Computed values

rev-vdW-DF2 run on the reaction MoOI2* → MoI2* + O* on Mo/Si-terminated tetragonal MoSi2(110) finished: length of the breaking Mo-O bond in the transition state = 2.66 Å, magnitude of the TS imaginary frequency with the slab atoms held fixed = 58 cm-1, Bader charge on the adsorbate in the transition state (net) = -1.75 e, ZPE correction to the forward barrier = -0.03 eV
rev-vdW-DF2 run on MoO2Cl2(ads) → MoOCl2(ads) + O(ads) on Mo(110) at an Al precoverage of 14.3 nm⁻², A = 1.12 nm² finished: length of the breaking Mo-O bond in the transition state = 2.86 Å, magnitude of the TS imaginary frequency with the slab atoms held fixed = 76 cm-1, Bader charge on the adsorbate in the transition state (net) = -4.33 e, ZPE correction to the forward barrier = -0.02 eV